{"compound": "hydroxylated α-Al2O3(1-102), with 4.1 terminal OH and 4.1 bridging OH per nm², after adsorbing 1.6 HF per nm²", "system": "1.22 nm² cell", "method": "r²SCAN+rVV10", "remark": "the starting surface has a lower form", "initial-state mean Bader charge of the surface oxygen atoms that go on to bond 1 added H [e]": -1.40, "mean net atomic charge (Bader) after modification, surface O with 1 added H neighbors [e]": -1.36}